Calculated properties

Formula  Symmetry  Method  Result
RhSe  #63  r2SCAN+rVV10  electrons per atom (filled shells, Rh 4d) 8.1; band centre from the Fermi level (filled shells, Rh 4d) -3.42 eV; electrons per atom (filled shells, Se 4p) 4.2; band centre from the Fermi level (filled shells, Se 4p) -5.00 eV
TlZnBe3F9  #188  r²SCAN  electrons per atom (filled shells, F 2p) 5.6; band centre from the valence band top (filled shells, F 2p) -3.10 eV
Ag3PbBr2F6  #12  r²SCAN  electrons per atom (filled shells, Ag 4d) 9.8; band centre from the Fermi level (filled shells, Ag 4d) -2.21 eV; electrons per atom (filled shells, Pb 6s) 0.9; band centre from the Fermi level (filled shells, Pb 6s) -8.25 eV; electrons per atom (filled shells, Pb 6p) 0.7; band centre from the Fermi level (filled shells, Pb 6p) -5.03 eV
Na4ZnPd3O8  C2/m  r²SCAN  electrons per atom (filled shells, Zn 3d) 9.9; band centre from the valence band top (filled shells, Zn 3d) -5.74 eV; electrons per atom (filled shells, Pd 4d) 8.1; band centre from the valence band top (filled shells, Pd 4d) -3.68 eV; electrons per atom (filled shells, O 2p) 5.0; band centre from the valence band top (filled shells, O 2p) -3.71 eV
Ca2Co5Ge4  Fmmm  r²SCAN  electrons per atom (filled shells, Co 3d) 8.0; band centre from the Fermi level (filled shells, Co 3d) -1.96 eV; electrons per atom (filled shells, Ge 4s) 1.5; band centre from the Fermi level (filled shells, Ge 4s) -9.33 eV; electrons per atom (filled shells, Ge 4p) 3.2; band centre from the Fermi level (filled shells, Ge 4p) -3.66 eV
Sc6Co2Ru  #71  r²SCAN  electrons per atom (filled shells, Sc 3d) 1.9; band centre from the Fermi level (filled shells, Sc 3d) -1.50 eV; electrons per atom (filled shells, Co 3d) 8.0; band centre from the Fermi level (filled shells, Co 3d) -1.74 eV; electrons per atom (filled shells, Ru 4d) 7.6; band centre from the Fermi level (filled shells, Ru 4d) -1.90 eV
Sc5Cu2  #15  r²SCAN  electrons per atom (filled shells, Sc 3d) 1.9; band centre from the Fermi level (filled shells, Sc 3d) -1.07 eV; electrons per atom (filled shells, Cu 3d) 9.6; band centre from the Fermi level (filled shells, Cu 3d) -3.47 eV
CdPuF6  #166  r2SCAN+U  electrons per atom (filled shells, Cd 4d) 9.9; band centre from the valence band top (filled shells, Cd 4d) -5.74 eV; electrons per atom (filled shells, Pu 6d) 1.1; band centre from the valence band top (filled shells, Pu 6d) -3.49 eV; electrons per atom (filled shells, Pu 5f) 4.6; band centre from the valence band top (filled shells, Pu 5f) -1.23 eV
K2La4Cu4S9  #12  r²SCAN  electrons per atom (filled shells, K 3p) 6.0; band centre from the valence band top (filled shells, K 3p) -13.69 eV; electrons per atom (filled shells, La 5d) 1.8; electrons per atom (filled shells, La 4f) 0.2; band centre from the valence band top (filled shells, La 4f) -1.78 eV; electrons per atom (filled shells, Cu 3d) 9.7
Ti4NiRh  P4/mmm  r²SCAN  electrons per atom (filled shells, Ti 3d) 2.9; band centre from the Fermi level (filled shells, Ti 3d) -1.62 eV; electrons per atom (filled shells, Ni 3d) 8.8; band centre from the Fermi level (filled shells, Ni 3d) -2.51 eV; electrons per atom (filled shells, Rh 4d) 8.3; band centre from the Fermi level (filled shells, Rh 4d) -3.44 eV
C12H16Cl2CuN4O2  #2  r2SCAN+rVV10  electrons per atom (filled shells, N 2p) 3.5; band centre from the valence band top (filled shells, N 2p) -4.90 eV; electrons per atom (filled shells, H 1s) 0.7; band centre from the valence band top (filled shells, H 1s) -5.71 eV; electrons per atom (filled shells, Cu 3d) 9.3; band centre from the valence band top (filled shells, Cu 3d) -2.15 eV
NaTlAg2Cl6  #146  r2SCAN+rVV10  electrons per atom (filled shells, Tl 6s) 1.1; band centre from the valence band top (filled shells, Tl 6s) -6.94 eV; electrons per atom (filled shells, Tl 6p) 1.3; electrons per atom (filled shells, Ag 4d) 9.9; band centre from the valence band top (filled shells, Ag 4d) -1.77 eV; electrons per atom (filled shells, Cl 3p) 5.5
Tl2CO3  C2/m  r2SCAN+rVV10  electrons per atom (filled shells, Tl 6s) 1.7; band centre from the valence band top (filled shells, Tl 6s) -2.93 eV; electrons per atom (filled shells, Tl 6p) 0.7; band centre from the valence band top (filled shells, Tl 6p) -3.32 eV; electrons per atom (filled shells, C 2p) 1.4; band centre from the valence band top (filled shells, C 2p) -6.10 eV
BiCoRuO6  P312  r2SCAN+U  electrons per atom (filled shells, Bi 6s) 1.6; band centre from the Fermi level (filled shells, Bi 6s) -8.75 eV; electrons per atom (filled shells, Bi 6p) 1.1; band centre from the Fermi level (filled shells, Bi 6p) -4.81 eV; electrons per atom (filled shells, Co 3d) 7.1; band centre from the Fermi level (filled shells, Co 3d) -2.64 eV
Sr2YBiO6  #225  r²SCAN  electrons per atom (filled shells, O 2p) 5.1; band centre from the valence band top (filled shells, O 2p) -1.58 eV
Tl2U2S5  #64  r2SCAN+rVV10  electrons per atom (filled shells, Tl 6s) 1.9; band centre from the valence band top (filled shells, Tl 6s) -4.60 eV; electrons per atom (filled shells, Tl 6p) 0.9; electrons per atom (filled shells, U 6d) 2.4; electrons per atom (filled shells, U 5f) 2.8; band centre from the valence band top (filled shells, U 5f) -0.80 eV
LaTbNBr3  #12  r2SCAN+rVV10  electrons per atom (filled shells, N 2p) 4.0; band centre from the valence band top (filled shells, N 2p) -1.02 eV; electrons per atom (filled shells, Br 4p) 5.3; band centre from the valence band top (filled shells, Br 4p) -2.62 eV
ZrTiCu2Ge4  #99  r²SCAN  electrons per atom (filled shells, Ge 4s) 1.4; band centre from the Fermi level (filled shells, Ge 4s) -8.72 eV; electrons per atom (filled shells, Ge 4p) 2.9; band centre from the Fermi level (filled shells, Ge 4p) -3.29 eV
CuAuSbTe  R-3m  r²SCAN  electrons per atom (filled shells, Sb 5p) 3.2; band centre from the Fermi level (filled shells, Sb 5p) -3.25 eV; electrons per atom (filled shells, Te 5s) 1.9; band centre from the Fermi level (filled shells, Te 5s) -11.53 eV; electrons per atom (filled shells, Te 5p) 4.5; band centre from the Fermi level (filled shells, Te 5p) -3.11 eV
La4Ir3Ga16  #123  r²SCAN  electrons per atom (filled shells, La 5d) 2.5; band centre from the Fermi level (filled shells, La 5d) -2.69 eV; electrons per atom (filled shells, La 4f) 0.2; band centre from the Fermi level (filled shells, La 4f) -1.55 eV; electrons per atom (filled shells, Ir 5d) 8.0; band centre from the Fermi level (filled shells, Ir 5d) -2.96 eV
Cs2RbVO4  P21/m  r²SCAN  electrons per atom (filled shells, O 2p) 5.0; band centre from the valence band top (filled shells, O 2p) -1.25 eV
La3GaGe  #59  r²SCAN  electrons per atom (filled shells, Ga 4p) 2.1; band centre from the Fermi level (filled shells, Ga 4p) -1.36 eV; electrons per atom (filled shells, Ge 4s) 1.3; band centre from the Fermi level (filled shells, Ge 4s) -8.10 eV; electrons per atom (filled shells, Ge 4p) 2.9; band centre from the Fermi level (filled shells, Ge 4p) -1.89 eV
PbIn2I8  #12  r2SCAN+rVV10  electrons per atom (filled shells, I 5p) 5.2; band centre from the valence band top (filled shells, I 5p) -1.41 eV
C6H10N4O  #2  r2SCAN+rVV10  electrons per atom (filled shells, C 2p) 2.6; band centre from the valence band top (filled shells, C 2p) -5.61 eV; electrons per atom (filled shells, H 1s) 0.5; band centre from the valence band top (filled shells, H 1s) -6.16 eV; electrons per atom (filled shells, O 2p) 4.8; band centre from the valence band top (filled shells, O 2p) -3.57 eV